Calculations on BiTlO2 (space group #99) with HSE06 with spin-orbit coupling yield a HSE06 Rashba fraction of the CBM spin texture of 0.00 %.